optB88-vdW gives Au<sub>2</sub>GeS<sub>3</sub> (Cc, #9) a theoretical electronic band gap of 0.3 eV.